Simulation summary

trigonal Pr2O2S(0001)/cubic GaAs(111)B | r2SCAN+rVV10 with HSE06 band edges (remark: 4f levels left out) | valence band step from GaAs to Pr2O2S: -1.56 eV | conduction band step from GaAs to Pr2O2S: 1.01 eV
rhombohedral Sb2Te3(0001)/cubic Xe(111) | r2SCAN+rVV10 with HSE06 band edges | valence band step from Xe to Sb2Te3: 3.25 eV | conduction band step from Xe to Sb2Te3: -3.51 eV
rhombohedral NaInSe2(01-12)/hexagonal MoTe2(0001) | r2SCAN+rVV10 with HSE06 band edges | valence band step from MoTe2 to NaInSe2: -1.21 eV | conduction band step from MoTe2 to NaInSe2: -0.636 eV
P4/nmm SnO(001) on P63mc InN(11-20) | r2SCAN+rVV10 with HSE06 band edges | valence band step from InN to SnO: 1.11 eV | conduction band step from InN to SnO: 0.667 eV
P63/mmc Na3P(0001) on Pm-3m BaSnO3(100) | r2SCAN+rVV10 with HSE06 band edges | valence band step from BaSnO3 to Na3P: 2.10 eV | conduction band step from BaSnO3 to Na3P: 0.672 eV
rhombohedral Tl2O(0001)/cubic Ge(111) | r2SCAN+rVV10 with HSE06 band edges | valence band step from Ge to Tl2O: -0.881 eV | conduction band step from Ge to Tl2O: -0.589 eV
trigonal BaMg2As2(0001)/half-Heusler LiZnP(110) | r2SCAN+rVV10 with HSE06 band edges | valence band step from LiZnP to BaMg2As2: -0.313 eV | conduction band step from LiZnP to BaMg2As2: -0.591 eV
rhombohedral RbYS2(0001)/vacancy-ordered double perovskite Cs2ZrCl6(111) | r2SCAN+rVV10 with HSE06 band edges | valence band step from Cs2ZrCl6 to RbYS2: 3.41 eV | conduction band step from Cs2ZrCl6 to RbYS2: 1.71 eV
P-3m1 CaZn2As2(0001) on Fd-3m Ge(111) | r2SCAN+rVV10 with HSE06 band edges | valence band step from Ge to CaZn2As2: -0.184 eV | conduction band step from Ge to CaZn2As2: 0.359 eV
orthorhombic RuAs2(101)/cubic Si(100) | r2SCAN+rVV10 with HSE06 band edges | valence band step from Si to RuAs2: -0.124 eV | conduction band step from Si to RuAs2: -0.242 eV
I4/mmm La2O2Te(101) on Pnma MoO3(100) | r2SCAN+rVV10 with HSE06 band edges | valence band step from MoO3 to La2O2Te: 2.41 eV | conduction band step from MoO3 to La2O2Te: 1.82 eV
α-CdP2(100)/rhombohedral Al2O3(11-23) | r2SCAN+rVV10 with HSE06 band edges | valence band step from Al2O3 to CdP2: 2.99 eV | conduction band step from Al2O3 to CdP2: -3.09 eV
F-43m LiAlSi(100) on I4/mmm Ca4P2O(101) | r2SCAN+rVV10 with HSE06 band edges | valence band step from Ca4P2O to LiAlSi: 1.06 eV | conduction band step from Ca4P2O to LiAlSi: -0.510 eV
tetragonal InGaP2(100) [zincblende (110)]/orthorhombic RuP2(101) | r2SCAN+rVV10 with HSE06 band edges | valence band step from RuP2 to InGaP2: -0.363 eV | conduction band step from RuP2 to InGaP2: 0.371 eV
tetragonal InGaP2(100) [zincblende (110)]/cubic Na2Se(111), coincidence cell 2 | r2SCAN+rVV10 with HSE06 band edges | valence band step from Na2Se to InGaP2: 0.865 eV | conduction band step from Na2Se to InGaP2: -0.301 eV
cubic Cu3NbSe4(110)/hexagonal MoSe2(0001) | r2SCAN+rVV10 with HSE06 band edges | valence band step from MoSe2 to Cu3NbSe4: 0.475 eV | conduction band step from MoSe2 to Cu3NbSe4: 1.22 eV
trigonal SrMg2As2(0001)/cubic AlSb(111)A, coincidence cell 2 | r2SCAN+rVV10 with HSE06 band edges | valence band step from AlSb to SrMg2As2: -0.568 eV | conduction band step from AlSb to SrMg2As2: -0.264 eV
trigonal BaMg2Bi2(10-11)/tetragonal SnO2(100) | r2SCAN+rVV10 with HSE06 band edges | valence band step from SnO2 to BaMg2Bi2: 3.84 eV | conduction band step from SnO2 to BaMg2Bi2: 1.56 eV
I213 Hg3S2Cl2(100) on Fd-3m Si(100) | r2SCAN+rVV10 with HSE06 band edges | valence band step from Si to Hg3S2Cl2: -0.867 eV | conduction band step from Si to Hg3S2Cl2: 1.09 eV
trigonal MgI2(0001)/rhombohedral Al2O3(0001) | r2SCAN+rVV10 with HSE06 band edges | valence band step from Al2O3 to MgI2: 0.632 eV | conduction band step from Al2O3 to MgI2: -3.43 eV
Fm-3m PbSe(100) on Ibam Ba2ZnSb2(010) | r2SCAN+rVV10 with HSE06 band edges | valence band step from Ba2ZnSb2 to PbSe: -0.549 eV | conduction band step from Ba2ZnSb2 to PbSe: -0.854 eV
cubic InSb(100)/monoclinic HfO2(11-1) | r2SCAN+rVV10 with HSE06 band edges | valence band step from HfO2 to InSb: 4.05 eV | conduction band step from HfO2 to InSb: -1.53 eV
rhombohedral GeTe(11-20)/orthorhombic Si2CN4(100) | r2SCAN+rVV10 with HSE06 band edges | valence band step from Si2CN4 to GeTe: 2.14 eV | conduction band step from Si2CN4 to GeTe: -2.92 eV
α-BiNbO4(110)/monoclinic BiVO4(11-1), coincidence cell 2 | r2SCAN+rVV10 with HSE06 band edges | valence band step from BiVO4 to BiNbO4: -0.435 eV | conduction band step from BiVO4 to BiNbO4: 0.567 eV